{"compound": "gaseous NbOBr⁻", "system": "quartet, anion of: bromooxoniobium", "method": "ωB97M-V//ωB97X-D3(BJ)", "remark": "the doublet is spin-contaminated, so the true gap may differ much", "electronic energy difference E(doublet) − E(quartet) [eV]": 0.27}